With r2SCAN+rVV10, we obtain for the band of the O-C stretch of CH2 bonded to C and O (the highest in wavenumber of 3 such; one mode per cell) at the reacting site after the step O-H* + Hf(OEt)4 → O-Hf(OEt)3* + EtOH on alpha-cristobalite SiO$_2$ (101) surface carrying 4.9 × 10¹⁴ single silanols/cm² (1.6 nm² cell) (remark: the product may have lower forms) a mean length of the bonds involved in the stretch of 1.409 Å, a longitudinal Cartesian force constant between the bonded atoms of 20.0 eV/Å² and a relative weight of the specified vibration in the band of 46 %. With r2SCAN ΔSCF on r2SCAN+rVV10 geometries, we obtain for a surface Hf atom (bonded to 4 O, and to N of the adsorbate; 0.6 Å below the adsorbate-free surface's top heavy atom) beside intact adsorbed SiMe3(NMe2) on HfO$_2$(001) (monoclinic, clean surface) (coverage 0.95 per nm²) (remark: its lab check passed, but had no case like this; the surface is metastable, as it has a lower form; its calibration, in a metal, may not carry over; a bond of the surface opens; less sure for a transition metal in a compound) an E$_B$(Hf 4f7/2) (adsorbate-free surface E$_{vac}$ = 0, calibrated to one experimental line) of 22.15 eV.